At the rev-vdW-DF2//r²SCAN+rVV10 level, the reaction Ga* + CO(g) → Ga(CO)* at a top Ga atom (originally bonded to 5 F) on fivefold-coordinated site on GaF₃(011̄2) (2.01 nm² supercell) (remark: not checked against measurements) shows a reaction energy of ligand uptake of -0.82 eV.
At the HSE06-D3(BJ)//r²SCAN+rVV10 level, the reaction Hf(C2H5)3* + F* + Zn(C2H5)2(g) → Hf(C2H5)4* + ZnF(C2H5)(g) at a top Hf atom (originally bonded to 6 F) on HfF4(-111) (1.78 nm² cell) (remark: not checked against measurements) shows a reaction energy of ligand uptake of 1.68 eV.
At the rev-vdW-DF2//r²SCAN+rVV10 level, the reaction Zr* + F* + SiI4(g) → ZrI* + SiFI3(g) at the added Zr atom (originally bonded to 6 F) on β-ZrF₄(100) with one added ZrF₄ unit (1.54 nm² supercell) (remark: not checked against measurements) shows a reaction energy of ligand uptake of -0.13 eV.
According to RPBE//r²SCAN+rVV10, the reaction Al* + F* + HBr(g) → AlBr* + HF(g) at a top Al atom (originally bonded to 3 F and 3 O) on fluorinated α-Al2O3(0001), with 10.2 F per nm² (in a rebuilt form of the surface, 1.37 nm² cell) (remark: not checked against measurements; the surface has many rebuilt forms, and lower ones may exist) has a reaction energy of ligand uptake of 0.04 eV.
At the HSE06-D3(BJ)//r²SCAN+rVV10 level, the reaction Zr(HCOO)* + F* + HCOOH(g) → Zr(HCOO)2* + HF(g) at a top Zr atom (originally bonded to 6 F; already out on the surface, 6.4 Å from its lattice site) on fluorinated m-ZrO₂(1̄11) with 18.0 F/nm² (1.33 nm² supercell with the surface rebuilt) (remark: not checked against measurements; includes a rearrangement of the surface; the surface has many rebuilt forms, and lower ones may exist; the surface is metastable, as it has a lower form) shows a reaction energy of ligand uptake of -0.34 eV.
According to rev-vdW-DF2//r²SCAN+rVV10, the reaction Al* + F* + CH3COOH(g) → Al(CH3COO)* + HF(g) at a top Al atom (originally bonded to 5 F) on alpha-AlF₃ (011̄2), 5-fold coordinated site (1.92 nm² supercell) (remark: not checked against measurements) has a reaction energy of ligand uptake of -1.12 eV.
At the ωB97M-V//r²SCAN+rVV10 level, the reaction LaH* + Cl* + H2(g) → LaH2* + HCl(g) at a top La atom (originally bonded to 8 Cl) on (101̄0) LaCl₃ (1.96 nm² supercell) (remark: not checked against measurements) shows a reaction energy of ligand uptake of 2.28 eV.
According to ωB97M-V//r²SCAN+rVV10, the reaction Y(OCH3)* + F* + Si(CH3)3(OCH3)(g) → Y(OCH3)2* + SiF(CH3)3(g) at a top Y atom (originally bonded to 8 F) on (010) YF₃ (1.66 nm² supercell) (remark: not checked against measurements) has a reaction energy of ligand uptake of -0.02 eV.
According to ωB97M-V//r²SCAN+rVV10, the reaction Hf* + NH3(g) → Hf(NH3)* at a top Hf atom (originally bonded to 6 F) on amorphous HfOF2 (1.39 nm² cell) (remark: not checked against measurements; a state may be metastable; one site of one small amorphous model) has a reaction energy of ligand uptake of -1.41 eV.